Computed values

monoclinic BiSb5Te9 (#8), two-dimensional crystal, 2L
functional: r2SCAN+D3(BJ)
average distance from each atom to its closest neighbor: 3.027 angstrom
vertical distance between the top and bottom atoms: 17.86 angstrom
mean interlayer spacing ⟨d⟩: 10.41 angstrom

hexagonal MoHfN2 (#174)
functional: GGA-PBEsol
E_form: -1.24 eV atom⁻¹

orthorhombic Mo2W(001) (#69), 13.3 Å thick
functional: GGA-PBEsol
density of states N(E) averaged over approximately EF ± 0.2 eV: 0.753 states/eV per atom

PbSb2O6-type CaSb2O6 (P-31m), N substituting for O, 16.7% N
functional: WC
total magnetic moment per cell: 1 μ_B
maximum site-projected spin moment: 0.305 μ_B

SnSi3Ge4 (Pmm2), neutral Si vacancy (site 2 of 2), 32-atom cell, from the pure elements
functional: PET-MAD-S 1.6 (machine-learned potential)
formation energy E_f: 2.59 eV

trigonal Ga2NP (#156), with -2% equibiaxial strain applied parallel to (0001)
functional: SCAN
density of states N(E) averaged over approximately EF ± 0.4 eV: 0.063 states/eV per atom

NbW (Cmmm), (010) surface, 4.6 Å film
functional: GGA-PBE
average distance from each atom to its closest neighbor: 2.682 angstrom
film thickness t from the outermost nuclear positions: 2.294 angstrom
shortest interatomic distance d_min: 2.557 angstrom

A-type Y2O3 (P-3m1), neutral H interstitial, under +1% of biaxial strain in the (0001) plane, 30-atom cell, O-rich
functional: GGA-PBEsol
remark: doubtful: it includes the strain energy of another functional's geometry
formation energy E_f: 2.15 eV

orthorhombic MoNbZr2N4 (#25), V_Mo (q = 0), relative to the pure elements, supercell of 32 atoms
functional: GGA-PBEsol
remark: doubtful: it includes the strain energy of another functional's geometry
formation energy E_f: 0.68 eV

rhombohedral CdCl2 (#166), two-dimensional crystal, 3L
functional: LDA
energy of cleavage: 0.22 J/m²

monoclinic WZnO4, N_O (3-fold site), doped with 12.5% nitrogen
functional: r²SCAN
total magnetic moment per cell: 1 μ_B
maximum site-projected spin moment: 0.628 μ_B

CrP (P63/mmc)
functional: GGA-PBE
density of states N(E) averaged over approximately EF ± 0.2 eV: 0.580 states/eV per atom
average band velocity magnitude at EF: 3.670 10⁵ m/s